Calculated properties

crystal & system & method & remark & result \\
\hline
gaseous MoCl(PMe3)2 & name: chlorobis(trimethylphosphine)molybdenum & G0W0@ωB97X-D3(BJ)//ωB97X-D3(BJ) & not checked against measurements & E$_B$ of occupied level 19 (numbered from the HOMO, degenerate levels grouped) 15.8 eV; E$_B$ of occupied level 20 (numbered from the HOMO, degenerate levels grouped) 18.0 eV; E$_B$ of occupied level 21 (numbered from the HOMO, degenerate levels grouped) 22.4 eV; E$_B$ of occupied level 22 (numbered from the HOMO, degenerate levels grouped) 22.6 eV; E$_B$ of occupied level 23 (numbered from the HOMO, degenerate levels grouped) 24.4 eV \\
gaseous SeO2Cl & name: chlorodioxoselenium & G0W0@ωB97X-D3(BJ)//ωB97X-D3(BJ) & not checked against measurements & E$_B$ of occupied level 19 (numbered from the HOMO, degenerate levels grouped) 33.0 eV \\
gaseous B(NH2)(NHtBu)2 & name: aminobis(tert-butylamino)borane & G0W0@ωB97X-D3(BJ)//ωB97X-D3(BJ) & not checked against measurements & E$_B$ of occupied level 19 (numbered from the HOMO, degenerate levels grouped) 22.2 eV; E$_B$ of occupied level 20 (numbered from the HOMO, degenerate levels grouped) 24.1 eV; E$_B$ of occupied level 21 (numbered from the HOMO, degenerate levels grouped) 26.3 eV; E$_B$ of occupied level 22 (numbered from the HOMO, degenerate levels grouped) 27.1 eV; E$_B$ of occupied level 23 (numbered from the HOMO, degenerate levels grouped) 27.7 eV \\
gaseous SbOCl2 & name: dichlorooxoantimony & G0W0@ωB97X-D3(BJ)//ωB97X-D3(BJ) & not checked against measurements & E$_B$ of occupied level 19 (numbered from the HOMO, degenerate levels grouped) 28.7 eV; E$_B$ of occupied level 20 (numbered from the HOMO, degenerate levels grouped) 30.8 eV \\
gaseous Zr(MeCp)2Me & name: methylbis(methylcyclopentadienyl)zirconium & G0W0@ωB97X-D3(BJ)//ωB97X-D3(BJ) & not checked against measurements & E$_B$ of occupied level 19 (numbered from the HOMO, degenerate levels grouped) 23.8 eV; E$_B$ of occupied level 20 (numbered from the HOMO, degenerate levels grouped) 26.7 eV; E$_B$ of occupied level 21 (numbered from the HOMO, degenerate levels grouped) 34.8 eV; E$_B$ of occupied level 22 (numbered from the HOMO, degenerate levels grouped) 35.3 eV \\
gaseous Hf(OMe)4(NMe3) & name: tetramethoxo(trimethylamine)hafnium & G0W0@ωB97X-D3(BJ)//ωB97X-D3(BJ) & not checked against measurements & E$_B$ of occupied level 19 (numbered from the HOMO, degenerate levels grouped) 23.2 eV; E$_B$ of occupied level 20 (numbered from the HOMO, degenerate levels grouped) 29.0 eV; E$_B$ of occupied level 21 (numbered from the HOMO, degenerate levels grouped) 29.4 eV \\
gaseous Ti(OMe)4(NHMe2) & name: (dimethylamine)tetramethoxotitanium & G0W0@ωB97X-D3(BJ)//ωB97X-D3(BJ) & not checked against measurements & E$_B$ of occupied level 19 (numbered from the HOMO, degenerate levels grouped) 21.2 eV; E$_B$ of occupied level 20 (numbered from the HOMO, degenerate levels grouped) 21.4 eV; E$_B$ of occupied level 21 (numbered from the HOMO, degenerate levels grouped) 23.2 eV; E$_B$ of occupied level 22 (numbered from the HOMO, degenerate levels grouped) 28.7 eV; E$_B$ of occupied level 23 (numbered from the HOMO, degenerate levels grouped) 29.4 eV \\
gaseous NbF5(OMe2) & name: (dimethyl ether)pentafluoroniobium & G0W0@ωB97X-D3(BJ)//ωB97X-D3(BJ) & not checked against measurements & E$_B$ of occupied level 19 (numbered from the HOMO, degenerate levels grouped) 33.7 eV; E$_B$ of occupied level 20 (numbered from the HOMO, degenerate levels grouped) 35.2 eV; E$_B$ of occupied level 21 (numbered from the HOMO, degenerate levels grouped) 36.3 eV \\